Calculated properties

When TaMo2N3 (P-6m2) (+2% uniaxial strain along [0001]) is calculated with GGA-PBEsol (remark: doubtful), the energy relative to the unstrained structure is 8.793 meV atom⁻¹.
We ran PET-OMAD-S (machine-learned potential) on InGaSb2 (P3m1) (+3% uniaxial strain along [1-100]) and found that its energy relative to the unstrained structure is 4.827 meV atom⁻¹ and its uniaxial stress σ (positive in tension) is 1.634 GPa.